Calculated properties

Task: estimate the DFT-PBEsol result for a two-dimensional (2D) nanosheet of WTa$_2$S$_6$ (Cm, No. 8) (layer number N = 1).
Answer: near-Fermi-level density of states (DOS, window half-width ≈ 0.2 eV) 0.527 states/eV per atom

Task: estimate the DFT-PBE result for RuNiAl2 (P4/mmm).
Answer: near-Fermi-level density of states (DOS, window half-width ≈ 0.2 eV) 0.344 states/eV per atom and average v$_F$ 5.354 10⁵ m/s

Q: What does DFT-PBEsol give for a (11-20)-oriented NbSiC$_2$ surface (R3m, No. 160) (9.6 Å thin film)?
A: The near-Fermi-level density of states (DOS, window half-width ≈ 0.2 eV) is 0.322 states/eV per atom.

Q: What does DFT (r2SCAN) give for the (111) surface of NiAg3 (Pm-3m) (4.5 Å film) (remark: doubtful)?
A: The near-Fermi-level density of states (DOS, window half-width ≈ 0.2 eV) is 0.602 states/eV per atom.

Q: What does WC give for the (111) surface of AuCu3-type YSn3 (Pm-3m) (8.0 Å film) (remark: doubtful)?
A: The near-Fermi-level density of states (DOS, window half-width ≈ 0.2 eV) is 0.480 states/eV per atom.

Q: What does DFT-PBEsol give for a (11-20)-oriented film of AgCo (around 8 angstroms thick, outermost silver swapped out for copper)?
A: The near-Fermi-level density of states (DOS, window half-width ≈ 0.2 eV) is 1.014 states/eV per atom, the spin polarization ratio near the Fermi energy is -67.19 % and the maximum site-projected spin moment is 1.778 μ_B.

Q: What does vdW-DF-C09 give for a (10-11)-oriented SnIn$_3$Au$_2$ surface (R-3m, No. 166) (4.0 Å thin film)?
A: The near-Fermi-level density of states (DOS, window half-width ≈ 0.2 eV) is 0.594 states/eV per atom.

Q: What does WC give for a (11-20)-oriented CoPtO$_2$ surface (R-3m, No. 166) (5.7 Å thin film)?
A: The near-Fermi-level density of states (DOS, window half-width ≈ 0.2 eV) is 0.633 states/eV per atom.

Q: What does PW91 give for the (100) surface of Ag2NiSn (Pmn21) (9.1 Å film) (remark: doubtful)?
A: The near-Fermi-level density of states (DOS, window half-width ≈ 0.2 eV) is 0.552 states/eV per atom.

Task: estimate the DFT (LDA) result for ZrTe$_2$ (P-3m1, No. 164).
Answer: near-Fermi-level density of states (DOS, window half-width ≈ 0.2 eV) 0.342 states/eV per atom and average v$_F$ 5.346 10⁵ m/s

Task: estimate the DFT-PBEsol result for a (110)-oriented Tc$_2$NbTa surface (Fm-3m, No. 225) (4.5 Å thin film) (remark: doubtful).
Answer: near-Fermi-level density of states (DOS, window half-width ≈ 0.2 eV) 0.939 states/eV per atom

Q: What does LDA (VWN) give for a (111)-oriented Ir$_3$Mo surface (Pm-3m, No. 221) (11.1 Å thin film)?
A: The near-Fermi-level density of states (DOS, window half-width ≈ 0.2 eV) is 0.689 states/eV per atom.